Computed values

Q: What does r2SCAN+rVV10 give for a freestanding Hf0.5Zr0.5O2 membrane with (101) faces and 8 cation layers, derived from the polar oIII polymorph (Pca2_1) (Ps along c, interleaved Hf and Zr atomic layers, double-sided HCl adsorption, 1 per side per 37 Å² cell) (remark: not checked against measurements; it may have no barrier to the lower form; only metastable)?
A: The interlayer relaxation between cation layers 1 and 2 relative to the bulk (numbered from the positive polar surface) is -16.9 %, the interlayer relaxation between cation layers 2 and 3 relative to the bulk (numbered from the positive polar surface) is 6.6 %, the interlayer relaxation between cation layers 3 and 4 relative to the bulk (numbered from the positive polar surface) is -1.7 %, the interlayer relaxation between cation layers 4 and 5 relative to the bulk (numbered from the positive polar surface) is 2.5 %, the interlayer relaxation between cation layers 5 and 6 relative to the bulk (numbered from the positive polar surface) is 0.1 % and the interlayer relaxation between cation layers 6 and 7 relative to the bulk (numbered from the positive polar surface) is 4.2 %.

Task: estimate the r2SCAN+rVV10 result for a freestanding anatase-phase (I41/amd) TiO2 nanosheet with (110) faces and 12 cation layers (1 HF adsorbed on each surface per 25 Å² cell) (remark: not checked against measurements).
Answer: percentage change from bulk in the separation of cation layers 1 and 2 (labelled from the surface inwards, mean of upper and lower faces) -10.9 %, percentage change from bulk in the separation of cation layers 2 and 3 (labelled from the surface inwards, mean of upper and lower faces) 6.0 %, percentage change from bulk in the separation of cation layers 3 and 4 (labelled from the surface inwards, mean of upper and lower faces) -4.3 %, percentage change from bulk in the separation of cation layers 4 and 5 (labelled from the surface inwards, mean of upper and lower faces) 3.3 %, percentage change from bulk in the separation of cation layers 5 and 6 (labelled from the surface inwards, mean of upper and lower faces) -2.9 % and percentage change from bulk in the separation of cation layers 6 and 7 (labelled from the surface inwards, mean of upper and lower faces) 2.7 %